Calculated properties

compound; space group; theory; formation energy per atom [eV/atom]
GeO₄PbZn; Pmc2₁; DFT-LDA; -1.21
Al₃Co₂Pt; P4/mmm; HSE; -0.65
Fe₂OS₃Zn₂; C222; GGA-PBEsol; -0.65
CdS₃Zn₂; P31m; PET-OMat-S (machine-learned potential); -0.74